DFT results

The (100) surface of TiAuIn in F-43m (ending in TiIn over Au, from the bulk band edges) was studied in r²SCAN, where its ionization energy equals 4.62 eV.
The (11-1) surface of AgNi(CO3)2 in C2/c (ending in 2 O over C, from the bulk band edges) was studied in HSE06, where its ionization energy equals 7.85 eV.
Within r²SCAN, the (11$\bar{2}$0) surface plane of Mn$_2$Fe(CN)$_6$ in P$\bar{3}$1m (outermost layer N (out of C$_2$N), subsurface a half layer of C, 2 N, 2 C (out of C$_2$N) and Mn$_2$Fe, from the bulk band edges) is found to have an ionization energy of 8.21 eV.
Within HSE06, the (0 1 0) surface plane of Ba$_3$Ti$_2$O$_7$ in Fmm2 (outermost layer BaO, subsurface TiO$_2$, from the bulk band edges) is found to have an ionization energy of 4.01 eV.
The (0 1 0) surface plane of brannerite-type CuV$_2$O$_6$ in C2/m (outermost layer CuV$_2$O$_6$, subsurface CuV$_2$O$_6$, from the bulk band edges) was studied in r²SCAN, where its ionization energy equals 7.12 eV.
Within HSE06, the (1 0 0) surface plane of galena (PbS) in Fm$\bar{3}$m (outermost layer PbS, subsurface PbS, from the bulk band edges) is found to have an ionization energy of 4.36 eV. Experimentally, PbS (Fm-3m) has an ionisation energy of 5 eV (photoemission threshold).
The (1 0 0) surface plane of cubic WO$_3$ (outermost layer a half layer of O, subsurface WO$_2$, from the bulk band edges) was studied in HSE06, where its ionization energy equals 8.04 eV.
Within HSE06, the (11$\bar{2}$0) surface plane of rhombohedral NaN$_3$ (outermost layer NaN$_3$, subsurface NaN$_3$, from the bulk band edges) is found to have an ionization energy of 6.05 eV.
The (10-2) surface of NaHSeO4 in P21/c (ending in half a plane of O over H, from the bulk band edges) was studied in HSE06, where its ionization energy equals 9.33 eV.
Within HSE06, the (0 1 0) surface plane of SrCaZnAs$_2$ in Cmc2$_1$ (outermost layer Sr, subsurface As, from the bulk band edges) is found to have an ionization energy of 2.90 eV.
Within HSE06, the (1 0 1) surface plane of Sr$_3$InP$_3$ in Pnma (outermost layer Sr (out of SrP), subsurface P (out of SrP) and Sr, from the bulk band edges) is found to have an ionization energy of 2.95 eV.
Within HSE06, the (0 0 1) surface plane of CoV$_2$Se$_4$ in C2/m (outermost layer Se, subsurface a half layer of Co and V, from the bulk band edges) is found to have an ionization energy of 5.77 eV.